When AlMnFe2 in #139 is calculated with r²SCAN, the mean interband contribution to Im ε between 800 and 2500 nm is 42.8, the average C_abs/V of a small sphere in water (λ = 700–1350 nm) is 4.2 μm² per μm³ and the average C_abs/V of a small sphere in water (λ = 400–700 nm) is 13.2 μm² per μm³.

We ran r²SCAN on Er5Ge3C in #193 and found that its mean interband contribution to Im ε between 800 and 2500 nm is 21.4, its average C_abs/V of a small sphere in water (λ = 700–1350 nm) is 6.2 μm² per μm³ and its average C_abs/V of a small sphere in water (λ = 400–700 nm) is 14.8 μm² per μm³.

When La4Ge2Bi in #122 is calculated with r²SCAN, the mean interband contribution to Im ε between 800 and 2500 nm is 17.6, the average C_abs/V of a small sphere in water (λ = 700–1350 nm) is 5.3 μm² per μm³ and the average C_abs/V of a small sphere in water (λ = 400–700 nm) is 13.3 μm² per μm³.

When Ni3YSi2 in #191 is calculated with r²SCAN, the mean interband contribution to Im ε between 800 and 2500 nm is 21.2, the average C_abs/V of a small sphere in water (λ = 700–1350 nm) is 8.2 μm² per μm³ and the average C_abs/V of a small sphere in water (λ = 400–700 nm) is 16.0 μm² per μm³.

We ran r²SCAN on Y4Ni2GaGe4 in C2/m and found that its mean interband contribution to Im ε between 800 and 2500 nm is 28.7, its average C_abs/V of a small sphere in water (λ = 700–1350 nm) is 4.94 μm² per μm³ and its average C_abs/V of a small sphere in water (λ = 400–700 nm) is 14.2 μm² per μm³.

When CoMnP in #62 is calculated with r²SCAN, the mean interband contribution to Im ε between 800 and 2500 nm is 32.2, the average C_abs/V of a small sphere in water (λ = 700–1350 nm) is 3.8 μm² per μm³ and the average C_abs/V of a small sphere in water (λ = 400–700 nm) is 13.2 μm² per μm³.

When Al2AgY in #63 is calculated with r²SCAN, the mean interband contribution to Im ε between 800 and 2500 nm is 27.6, the average C_abs/V of a small sphere in water (λ = 700–1350 nm) is 4.7 μm² per μm³ and the average C_abs/V of a small sphere in water (λ = 400–700 nm) is 13.0 μm² per μm³.

When RuNiCaB2 in #43 is calculated with r²SCAN, the mean interband contribution to Im ε between 800 and 2500 nm is 26.5, the average C_abs/V of a small sphere in water (λ = 700–1350 nm) is 4.8 μm² per μm³ and the average C_abs/V of a small sphere in water (λ = 400–700 nm) is 16.0 μm² per μm³.

When PdTiGe in #189 is calculated with r²SCAN, the mean interband contribution to Im ε between 800 and 2500 nm is 37.6, the average C_abs/V of a small sphere in water (λ = 700–1350 nm) is 4.2 μm² per μm³ and the average C_abs/V of a small sphere in water (λ = 400–700 nm) is 14.5 μm² per μm³.

We ran r²SCAN on TlZr3S in #63 and found that its mean interband contribution to Im ε between 800 and 2500 nm is 30.5, its average C_abs/V of a small sphere in water (λ = 700–1350 nm) is 5.2 μm² per μm³ and its average C_abs/V of a small sphere in water (λ = 400–700 nm) is 15.1 μm² per μm³.

When Li8Pb3 in R-3m is calculated with r²SCAN+rVV10, the mean interband contribution to Im ε between 800 and 2500 nm is 22.9, the average C_abs/V of a small sphere in water (λ = 700–1350 nm) is 10.5 μm² per μm³ and the average C_abs/V of a small sphere in water (λ = 400–700 nm) is 14.1 μm² per μm³.

When Al3Hf5N in #193 is calculated with r²SCAN, the mean interband contribution to Im ε between 800 and 2500 nm is 30.2, the average C_abs/V of a small sphere in water (λ = 700–1350 nm) is 4.9 μm² per μm³ and the average C_abs/V of a small sphere in water (λ = 400–700 nm) is 16.2 μm² per μm³.

When GaNi2Tm6 in #71 is calculated with r²SCAN, the mean interband contribution to Im ε between 800 and 2500 nm is 38.9, the average C_abs/V of a small sphere in water (λ = 700–1350 nm) is 4.9 μm² per μm³ and the average C_abs/V of a small sphere in water (λ = 400–700 nm) is 17.8 μm² per μm³.

We ran r²SCAN on Ni3Co5 in #65 and found that its mean interband contribution to Im ε between 800 and 2500 nm is 37.5, its average C_abs/V of a small sphere in water (λ = 700–1350 nm) is 3.7 μm² per μm³ and its average C_abs/V of a small sphere in water (λ = 400–700 nm) is 12.2 μm² per μm³.

We ran r²SCAN on Bi3Zr2Hf in #63 and found that its mean interband contribution to Im ε between 800 and 2500 nm is 26.6, its average C_abs/V of a small sphere in water (λ = 700–1350 nm) is 4.0 μm² per μm³ and its average C_abs/V of a small sphere in water (λ = 400–700 nm) is 11.1 μm² per μm³.

We ran r²SCAN on Heusler Co2MnGa in Fm-3m and found that its mean interband contribution to Im ε between 800 and 2500 nm is 26.6, its average C_abs/V of a small sphere in water (λ = 700–1350 nm) is 5.857 μm² per μm³ and its average C_abs/V of a small sphere in water (λ = 400–700 nm) is 8.1 μm² per μm³.

We ran r²SCAN on Sn2Pd2Nd in #129 and found that its mean interband contribution to Im ε between 800 and 2500 nm is 24.8, its average C_abs/V of a small sphere in water (λ = 700–1350 nm) is 6.6 μm² per μm³ and its average C_abs/V of a small sphere in water (λ = 400–700 nm) is 23.5 μm² per μm³.

We ran r²SCAN on Tm3Pd4Ge4 in Immm and found that its mean interband contribution to Im ε between 800 and 2500 nm is 21.3, its average C_abs/V of a small sphere in water (λ = 700–1350 nm) is 6.0 μm² per μm³ and its average C_abs/V of a small sphere in water (λ = 400–700 nm) is 12.8 μm² per μm³.

We ran r²SCAN on CoFeHo in #74 and found that its mean interband contribution to Im ε between 800 and 2500 nm is 36.7, its average C_abs/V of a small sphere in water (λ = 700–1350 nm) is 3.81 μm² per μm³ and its average C_abs/V of a small sphere in water (λ = 400–700 nm) is 14.3 μm² per μm³.

When HfTi4Te10 in C2/m is calculated with r²SCAN+rVV10, the mean interband contribution to Im ε between 800 and 2500 nm is 20.0, the average C_abs/V of a small sphere in water (λ = 700–1350 nm) is 6.1 μm² per μm³ and the average C_abs/V of a small sphere in water (λ = 400–700 nm) is 15.2 μm² per μm³.